{"formula": "α-cristobalite SiO₂(101) with a single-silanol density of 4.9 nm⁻²", "case": "band of the Si-O stretch of O bonded to Hf and Si (mixed with the Hf-O stretch of O bonded to Hf and Si; one mode per cell) at the reacting site before the step O-HfCl3* + glycol → O-HfCl2(OCH2CH2OH)* + HCl (earlier: HfCl4 binds at O-H and loses Cl as HCl), 1.6 nm² supercell", "xc": "r²SCAN+rVV10", "remark": "not checked against measurements", "IR intensity per cell with the field normal to the surface [km/mol]": 400}